PtCu$_{2}$ in P$\bar{3}$m1, (10$\bar{1}$0) face, film thickness 6.9 Å; r2SCAN+D3(BJ)-ATM+SOC; E$_{vac}$ − E$_{F}$: 5.0 eV
TiVRuSn in F$\bar{4}$3m, (110) face, film thickness 4.4 Å; r2SCAN; E$_{vac}$ − E$_{F}$: 4.3 eV
Sc2Ir3Ga in P-3m1, (10-10) surface, 7.6 Å film; HSE06; E$_{vac}$ − E$_{F}$: 3.9 eV
Ti$_{7}$Sn$_{4}$ in R$\bar{3}$m, (10$\bar{1}$1) face, film thickness 14.3 Å; r2SCAN; E$_{vac}$ − E$_{F}$: 3.8 eV
TiRh$_{2}$Si in I4/mmm, (100) face, film thickness 3.9 Å; r2SCAN+SOC; E$_{vac}$ − E$_{F}$: 4.1 eV
HfNb$_{2}$Sn in P2$_{1}$/m, (100) face, film thickness 8.5 Å; r2SCAN+SOC; E$_{vac}$ − E$_{F}$: 3.8 eV
ThIrAl in P$\bar{6}$2m, (10$\bar{1}$0) face, film thickness 18.5 Å; r2SCAN; E$_{vac}$ − E$_{F}$: 2.9 eV
FeRh$_{2}$Ge, slab cut parallel to the (100) plane, ~8 Å thick, indexed on the ordered crystal's axes; HSE06; E$_{vac}$ − E$_{F}$: 4.5 eV
Ca$_{8}$RhAg$_{2}$ in C2/m, (110) face, film thickness 10.0 Å; PBEsol; E$_{vac}$ − E$_{F}$: 2.7 eV
Y$_{4}$ScS$_{4}$ in I4/m, (101) face, film thickness 9.1 Å; TASK; E$_{vac}$ − E$_{F}$: 2.2 eV
Pt5Ni4, (001) film, about 8 Å thick ({210} on the underlying cubic axes), with Cu for the outermost Ni; r2SCAN (remark: doubtful); E$_{vac}$ − E$_{F}$: 4.8 eV
Ba$_{2}$Pt$_{3}$ in Cmce, (110) face, film thickness 9.7 Å; AM05; E$_{vac}$ − E$_{F}$: 2.0 eV
TaWMo, slab cut parallel to the (100) plane, approx. thickness 13 Å, Ti instead of the outermost Mo; PBEsol; E$_{vac}$ − E$_{F}$: 4.0 eV
SrPd$_{5}$Bi$_{2}$ in Immm, (001) face, film thickness 17.2 Å; PBEsol; E$_{vac}$ − E$_{F}$: 4.2 eV
TiNb$_{3}$C$_{2}$P$_{2}$ in P3m1, (11$\bar{2}$0) face, film thickness 8.1 Å; vdW-DF-cx; E$_{vac}$ − E$_{F}$: 4.2 eV
CoPtCu$_{2}$ in P4mm, (110) face, film thickness 3.8 Å; HSE06; E$_{vac}$ − E$_{F}$: 5.0 eV
Y$_{3}$Ir$_{2}$AgIn$_{3}$ in P$\bar{6}$2m, (10$\bar{1}$0) face, film thickness 6.6 Å; optB88-vdW; E$_{vac}$ − E$_{F}$: 3.0 eV
NbV$_{4}$Mn$_{5}$ in P4/mmm, (101) face, film thickness 8.5 Å; HSEsol; E$_{vac}$ − E$_{F}$: 4.0 eV
Hf$_{2}$TaSe$_{6}$, 2D sheet; r2SCAN+SOC; E$_{vac}$ − E$_{F}$: 5.0 eV
Ta3V2C5 in C2/m, (100) surface, 13.3 Å film; r2SCAN+SOC; E$_{vac}$ − E$_{F}$: 4.3 eV
Mn$_{3}$Ga in P6$_{3}$/mmc, (10$\bar{1}$0) face, film thickness 8.8 Å; HSE06 (remark: not the ground state; doubtful); E$_{vac}$ − E$_{F}$: 4.6 eV
Ta$_{4}$AlSi in I422, (100) face, film thickness 9.3 Å; SOGGA; E$_{vac}$ − E$_{F}$: 3.8 eV
PtPd$_{6}$Au$_{2}$ in C2/m, (100) face, film thickness 16.7 Å; r2SCAN+SOC; E$_{vac}$ − E$_{F}$: 5.0 eV
MgTiIrPt in I$\bar{4}$m2, (100) face, film thickness 6.2 Å; HSE06; E$_{vac}$ − E$_{F}$: 4.4 eV
Ti2Sn in Cmcm, (001) surface, 8.9 Å film; BEEF-vdW; E$_{vac}$ − E$_{F}$: 4.3 eV
AgCu in P4/nmm, (100) surface, 8.5 Å film; PBEsol; E$_{vac}$ − E$_{F}$: 4.4 eV
Ba$_{7}$GaBi$_{2}$O$_{2}$ in I4/mmm, (001) face, film thickness 14.4 Å; AM05; E$_{vac}$ − E$_{F}$: 1.8 eV
Rh$_{5}$Ni in P4/mmm, (110) face, film thickness 5.7 Å; HSE06; E$_{vac}$ − E$_{F}$: 4.9 eV
Zr$_{3}$GeO in Cmcm, (110) face, film thickness 6.7 Å; vdW-DF2; E$_{vac}$ − E$_{F}$: 3.8 eV
Nb$_{3}$WMo$_{6}$ in P2$_{1}$/m, (100) face, film thickness 15.0 Å; optB88-vdW; E$_{vac}$ − E$_{F}$: 3.9 eV
IrIn$_{3}$ in Cmcm, (010) face, film thickness 9.6 Å; HSE06; E$_{vac}$ − E$_{F}$: 3.9 eV
Ge$_{3}$Se$_{4}$ in C2/m, (110) face, film thickness 3.6 Å; r2SCAN (remark: doubtful); E$_{vac}$ − E$_{F}$: 4.7 eV